{"compound": "Mo(100) with one Mo atom 1.4 Å below the surface replaced by Rh", "method": "r²SCAN+rVV10 on rescaled rev-vdW-DF2 geometries", "remark": "the same calculation in rev-vdW-DF2 missed its lab check on pure metals", "ΔE_sub (Rh from Rh(s), Mo to Mo(s)) [eV]": 0.58, "impurity segregation energy, E(this site) − E(same site type 4.6 Å deep) [eV]": 0.18}
{"compound": "one scandium atom incorporated on the zirconium sublattice of ZrSi2 at 4.3 Å below the silicon-terminated (021) face", "system": "axes c < a < b", "method": "RPBE on rescaled rev-vdW-DF2 geometries", "remark": "the same calculation in rev-vdW-DF2 missed its lab check on pure metals", "ΔE_sub (Sc from Sc(s), Zr to Zr(s)) [eV]": 0.47, "impurity segregation energy, E(this site) − E(same site type 4.6 Å deep) [eV]": 0.05}
{"compound": "substitutional V on the Ru site in amorphous Ru37Ta37N26", "system": "mean over sites", "method": "RPBE on r²SCAN geometries", "remark": "not checked against measurements; a learned potential made the glass; only 2 sites gave a value", "substitution energy with bulk V and bulk Ru as reference states [eV]": -0.13}
{"compound": "Si-terminated hexagonal MoSi2(10-11) with one Mo atom 1.2 Å below the surface replaced by Ni", "method": "RPBE on rescaled rev-vdW-DF2 geometries", "remark": "the same calculation in rev-vdW-DF2 missed its lab check on pure metals", "substitution energy relative to bulk Mo and ferromagnetic bulk Ni [eV]": 0.85, "impurity segregation energy, E(this site) − E(same site type 4.6 Å deep) [eV]": -0.73}
{"compound": "Si-for-Ti substitution at one site 4.2 Å below the TiN(100) surface", "method": "RPBE on rescaled rev-vdW-DF2 geometries", "remark": "the same calculation in rev-vdW-DF2 missed its lab check on pure metals; run without spin, though it may be magnetic", "ΔE_sub (Si from Si(s), Ti to Ti(s)) [eV]": 3.72}
{"compound": "substitutional Be on the Ti site in amorphous TiN", "system": "mean over sites", "method": "r²SCAN", "remark": "not checked against measurements; a learned potential made the glass", "substitution energy with bulk Be and bulk Ti as reference states [eV]": 1.69}
{"compound": "Al/Ru-terminated (110) face of RuAl with one zinc atom substituted at a top-layer aluminum site", "method": "RPBE on rescaled rev-vdW-DF2 geometries", "remark": "the same calculation in rev-vdW-DF2 missed its lab check on pure metals", "ΔE_sub (Zn from Zn(s), Al to Al(s)) [eV]": 1.13, "impurity segregation energy, E(this site) − E(same site type 4.2 Å deep) [eV]": -0.52}
{"compound": "substitutional Pd on the Ti site 4.2 Å below the Si-terminated C49-TiSi2(021) surface", "system": "axes a < c < b", "method": "rev-vdW-DF2", "remark": "this method missed its lab check on pure metals; the real surface would probably be partly covered by its own adatoms", "ΔE_sub (Pd from Pd(s), Ti to Ti(s)) [eV]": 2.53, "impurity segregation energy, E(this site) − E(same site type 4.5 Å deep) [eV]": 0.10}
{"compound": "Ir in place of one Ru atom in the top plane of the Ru(10-11) surface", "method": "BEEF-vdW on rescaled rev-vdW-DF2 geometries", "remark": "the same calculation in rev-vdW-DF2 missed its lab check on pure metals", "ΔE_sub (Ir from Ir(s), Ru to Ru(s)) [eV]": -0.37, "impurity segregation energy, E(this site) − E(same site type 4.4 Å deep) [eV]": -0.16}
{"compound": "Nb on W's site in amorphous W4N", "system": "mean over sites", "method": "r²SCAN", "remark": "not checked against measurements; a learned potential made the glass", "substitution energy with bulk Nb and bulk W as reference states [eV]": -0.37}
{"compound": "Nb on Zr's site in amorphous Cu50Zr50", "system": "mean over sites", "method": "r²SCAN", "remark": "not checked against measurements; a learned potential made the glass; only 1 site gave a value", "substitution energy with bulk Nb and bulk Zr as reference states [eV]": 0.62}
{"compound": "sulfur incorporated at one Al lattice site 5.7 Å beneath the NiAl(100) surface (Al-terminated)", "method": "rev-vdW-DF2", "remark": "this method missed its lab check on pure metals; the clean slab may be magnetic", "substitutional formation energy E_f (μ_S from gaseous H2S minus H2, μ_Al from bulk solid Al) [eV]": 2.35}
{"compound": "N-terminated ε-TaN(10-11) with one Ta atom 0.9 Å below the surface replaced by Rh", "method": "rev-vdW-DF2", "remark": "this method missed its lab check on pure metals; a host atom moved far off its site", "ΔE_sub (Rh from Rh(s), Ta to Ta(s)) [eV]": 2.00, "impurity segregation energy, E(this site) − E(same site type 3.3 Å deep) [eV]": -1.12}
{"compound": "Rh in place of one Al atom 2.2 Å below the Al/Rh-terminated RhAl(110) surface", "method": "rev-vdW-DF2", "remark": "this method missed its lab check on pure metals", "ΔE_sub (Rh from Rh(s), Al to Al(s)) [eV]": 3.01, "impurity segregation energy, E(this site) − E(same site type 4.3 Å deep) [eV]": -0.08}
{"compound": "Nb in place of one Ni atom 5.0 Å below the Ni/Si-terminated NiSi(010) surface", "system": "axes b < a < c", "method": "RPBE on rescaled rev-vdW-DF2 geometries", "remark": "the same calculation in rev-vdW-DF2 missed its lab check on pure metals", "Nb-for-Ni substitutional energy E_subst (reference states: pure solid Nb, pure ferromagnetic solid Ni) [eV]": 1.82}
{"compound": "substitutional Zn on the Ta site in amorphous Cu50Ta50", "system": "mean over sites", "method": "r²SCAN", "remark": "not checked against measurements; a learned potential made the glass; only 2 sites gave a value", "substitution energy with bulk Zn and bulk Ta as reference states [eV]": 0.27}
{"compound": "Al/Co-terminated (110) face of CoAl with one scandium atom substituted at a top-layer aluminum site", "method": "rev-vdW-DF2", "remark": "this method missed its lab check on pure metals", "ΔE_sub (Sc from Sc(s), Al to Al(s)) [eV]": -0.15, "impurity segregation energy, E(this site) − E(same site type 4.1 Å deep) [eV]": -0.77}
{"compound": "substitutional Mo at the Si site 5.1 Å below the Si/Ti-terminated Ti5Si3(0001) surface", "method": "RPBE on rescaled rev-vdW-DF2 geometries", "remark": "the same calculation in rev-vdW-DF2 missed its lab check on pure metals", "ΔE_sub (Mo from Mo(s), Si to Si(s)) [eV]": 2.85}
{"compound": "substitutional Ga on the W site in amorphous W64B20N16", "system": "mean over sites", "method": "RPBE on r²SCAN geometries", "remark": "not checked against measurements; a learned potential made the glass", "substitution energy with bulk Ga and bulk W as reference states [eV]": 0.93}
{"compound": "one phosphorus atom incorporated on the silicon sublattice of ScSi at 5.4 Å below the scandium-terminated (010) face", "system": "axes c < a < b", "method": "r²SCAN+rVV10 on rescaled rev-vdW-DF2 geometries", "remark": "the same calculation in rev-vdW-DF2 missed its lab check on pure metals; run without spin, though it may be magnetic", "P-on-Si defect formation energy E_f (chemical potentials: gas-phase PH3 − 3/2 H2 for P, elemental solid for Si) [eV]": -0.84}
{"compound": "Pd(100) with one Pd atom 1.9 Å below the surface replaced by Nb", "method": "RPBE on rescaled rev-vdW-DF2 geometries", "remark": "the same calculation in rev-vdW-DF2 missed its lab check on pure metals", "ΔE_sub (Nb from Nb(s), Pd to Pd(s)) [eV]": -2.93, "impurity segregation energy, E(this site) − E(same site type 3.9 Å deep) [eV]": -0.20}
{"compound": "V on Ni's site in amorphous Ni60Nb40", "system": "mean over sites", "method": "RPBE on r²SCAN geometries", "remark": "not checked against measurements; a learned potential made the glass; only 2 sites gave a value", "substitution energy with bulk V and bulk Ni as reference states [eV]": 0.75}
{"compound": "substitutional P on the Ni site in amorphous Ni60Nb40", "system": "mean over sites", "method": "PBEsol on r²SCAN geometries", "remark": "not checked against measurements; a learned potential made the glass; only 2 sites gave a value", "substitution energy with bulk P and bulk Ni as reference states [eV]": -1.55}
{"compound": "Rh in place of one Ti atom 4.0 Å below the Al-terminated Al3Ti(110) surface", "method": "rev-vdW-DF2", "remark": "this method missed its lab check on pure metals", "ΔE_sub (Rh from Rh(s), Ti to Ti(s)) [eV]": -0.48}
{"compound": "Zr in place of one Co atom 1.9 Å below the Co/Si-terminated CoSi2(110) surface", "system": "Zr relaxes off the site", "method": "rev-vdW-DF2", "remark": "this method missed its lab check on pure metals; a host atom moved far off its site", "Zr-for-Co substitutional energy E_subst (reference states: pure solid Zr, pure ferromagnetic solid Co) [eV]": 1.00, "impurity segregation energy, E(this site) − E(same site type 3.8 Å deep) [eV]": -1.15}
{"compound": "substitutional Na on the Ru site in amorphous Ru46W28N26", "system": "mean over sites", "method": "r²SCAN", "remark": "not checked against measurements; a learned potential made the glass; the glass settled further at some sites; only 2 sites gave a value", "substitution energy with bulk Na and bulk Ru as reference states [eV]": 1.35}
{"compound": "substitutional Pd on the Ru site in amorphous Ru70Ta30", "system": "mean over sites", "method": "RPBE on r²SCAN geometries", "remark": "not checked against measurements; a learned potential made the glass", "substitution energy with bulk Pd and bulk Ru as reference states [eV]": 0.16}
{"compound": "substitutional K on the Ru site in amorphous Ru37Ta37N26", "system": "mean over sites", "method": "r²SCAN", "remark": "not checked against measurements; a learned potential made the glass; only 2 sites gave a value", "substitution energy with bulk K and bulk Ru as reference states [eV]": 4.58}
{"compound": "Br in place of one Si atom 0.7 Å below the Si/Ti-terminated TiSi(210) surface", "system": "axes b < c < a, Br relaxes off the site", "method": "BEEF-vdW on rescaled rev-vdW-DF2 geometries", "remark": "the same calculation in rev-vdW-DF2 missed its lab check on pure metals", "formation energy of substitutional Br on the Si site relative to HBr(g) − 1/2 H2(g) and Si(s) [eV]": 0.31, "impurity segregation energy, E(this site) − E(same site type 5.0 Å deep) [eV]": -3.09}
{"compound": "Al(111) with one Al atom 2.4 Å below the surface replaced by Pd", "method": "r²SCAN+rVV10 on rescaled rev-vdW-DF2 geometries", "remark": "the same calculation in rev-vdW-DF2 missed its lab check on pure metals", "ΔE_sub (Pd from Pd(s), Al to Al(s)) [eV]": -1.41, "impurity segregation energy, E(this site) − E(same site type 4.7 Å deep) [eV]": 0.02}
{"compound": "Rh in place of one Al atom in the top plane of the Al-terminated Al3Ta(110) surface", "method": "rev-vdW-DF2", "remark": "this method missed its lab check on pure metals", "ΔE_sub (Rh from Rh(s), Al to Al(s)) [eV]": 0.04, "impurity segregation energy, E(this site) − E(same site type 5.3 Å deep) [eV]": 0.23}
{"compound": "substitutional Hf on the Ni site in amorphous Ni55W45", "system": "mean over sites", "method": "r²SCAN", "remark": "not checked against measurements; a learned potential made the glass", "substitution energy with bulk Hf and bulk Ni as reference states [eV]": 0.29}